Calculated properties

Crystal & System & Theory & Remark & Result \\
\hline
β-Ga$_2$O$_3$ (C2/m) with substitutional Mn_Ga at a concentration of 3.2×10²¹ cm⁻³ (8.33% of Ga sites) & neutral dopants periodically arranged on C$_s$ sites with 6-fold oxygen coordination, undoped lattice constants from r2SCAN, SOC omitted & TASK on r2SCAN geometries & not checked against measurements; another form is close in energy, and other methods may prefer it & shift of the valence band maximum on doping, referenced to the host atomic cores 0.012 eV; valence-band-edge spectral weight after doping 81 %; proportion of the VBM wavefunction residing on Mn 3.4 %; valence-band-edge spin splitting ΔE$_v$ (minority − majority) 0.000 eV; dopant-induced CB edge shift (host-core reference) 0.212 eV; spectral weight retained by the conduction band edge 96 % \\
CdTe (F-43m) with Na on 3.12% of the Cd sites (4.5×10²⁰ cm⁻³) & periodic array of neutral dopants, at the undoped r2SCAN+rVV10 lattice, no spin-orbit coupling & DFT-r2SCAN & not checked against measurements & shift of the valence band maximum on doping, referenced to the host atomic cores 0.042 eV; valence-band-edge spectral weight after doping 97 %; proportion of the VBM wavefunction residing on Na 0.1 %; dopant-induced CB edge shift (host-core reference) 0.094 eV; spectral weight retained by the conduction band edge 96 %; Na character of the CBM 0.1 % \\
hexagonal 2H-WS$_2$ (P63/mmc) with W sites 4.17% occupied by Tc (7.7×10²⁰ dopants/cm³) & bulk layered crystal, periodic neutral dopants, undoped r2SCAN+rVV10 lattice, site symmetry mm2, no SOC & TASK on r2SCAN+rVV10 geometries & not checked against measurements; another form is close in energy, and other methods may prefer it & shift of the valence band maximum on doping, referenced to the host atomic cores -0.047 eV; valence-band-edge spectral weight after doping 94 %; proportion of the VBM wavefunction residing on Tc 5.2 %; valence-band-edge spin splitting ΔE$_v$ (minority − majority) 0.047 eV; dopant-induced CB edge shift (host-core reference) -0.006 eV; spectral weight retained by the conduction band edge 75 % \\
heavily doped β-Ga$_2$O$_3$ (C2/m) in which Ti occupies 1.67% of the Ga positions (N_Ti = 6.3×10²⁰ cm⁻³) & periodic supercell, dopant charge state q = 0, site next to 6 O, undoped r2SCAN cell parameters, SOC not included & TASK on r2SCAN geometries & not checked against measurements & shift of the valence band maximum on doping, referenced to the host atomic cores -0.006 eV; valence-band-edge spectral weight after doping 100 %; proportion of the VBM wavefunction residing on Ti 0.0 %; valence-band-edge spin splitting ΔE$_v$ (minority − majority) -0.003 eV; dopant-induced CB edge shift (host-core reference) 0.052 eV; spectral weight retained by the conduction band edge 95 % \\